Formula	Space group	Case	Functional	Volume [Å³/atom]
ordered Ta₀.₅Nb₀.₅WS₂Se₂	Pm	(1+1) SL	PBE+D3(BJ)	19.2